Crystal	Symmetry	System	Functional	Remark	Isotropic ⁶⁹Ga hyperfine coupling a [MHz]	Axial ⁶⁹Ga hyperfine coupling b (A∥ = a + 2b) [MHz]
β-Ga2O3	#12	substitutional sulfur impurity at the oxygen site adjacent to a substitutional lithium impurity at the gallium site, charge -1, spin 1/2, on the Ga site with 4 O at a mean 1.84 Å and the O site with 3 Ga at a mean 1.91 Å, about Cs symmetry, nucleus: Ga with 5 O at 1.94 to 2.13 Å and 1 S at 2.30 Å, 2.3 Å from the atom with the most spin, mean of 2 alike	HSE06 hybrid DFT	this charge is never the stable one; the isotropic part lacks core polarization	-70.9	-1.26